According to evGW@r2SCAN, Al2InN4Sc (C2/m) (+1.6% biaxial strain in the (100) plane) has a theoretical smallest direct gap of 3.968 eV.
At the WC level, Al3As3In2P2 (R3m) (-0.5% biaxial strain in the (0001) plane) shows a theoretical smallest direct gap of 1.385 eV.
At the DD-r2SCANH level, Mg3ZnO4 (Pmmm) (at 4 GPa) shows a theoretical smallest direct gap of 7.176 eV.
According to LDA (VWN), 3R-S2W (R3m) has a theoretical smallest direct gap of 1.859 eV. In the lab, it shows a smallest direct gap of 2.06 eV (3R, 77 K, A exciton transition energy, exciton binding not added).